DFT results

formula & space group & case & method & largest shift of a host atom [Å] \\
\hline
Re7B3 & P6_3mc & neutral vacancy on the Re sublattice (V_Re) (site 3 of 3), calculated in a cell of 40 atoms & r²SCAN & 0.245 \\
RuIrBr6 & P-31m & neutral Ir self-interstitial (Ir_i), calculated in a cell of 24 atoms & r²SCAN+D3(BJ) & 0.128 \\
SrCaSi & Pnma & neutral Ca self-interstitial (Ca_i), calculated in a cell of 24 atoms & GGA-PBEsol & 0.607 \\
Mg3ZnSi4N8 & P1 & neutral N vacancy (site 4 of 8), 32-atom cell & GGA-PBEsol & 0.147 \\
Pb5S4Se & C2/m & neutral Cu in an interstitial position (Cu_i), calculated in a cell of 30 atoms & GGA-PBEsol & 0.285 \\
lautite (CuAsS) & Pnma & neutral Ar interstitial, 24-atom cell & r²SCAN & 1.925 \\
ruthenium metal (Ru) & - & neutral O in an interstitial position (O_i), calculated in a cell of 36 atoms & GGA-PBE & 0.151 \\
FeCo2NiB4 & Amm2 & neutral N in an interstitial position (N_i), calculated in a cell of 24 atoms & r²SCAN & 0.245 \\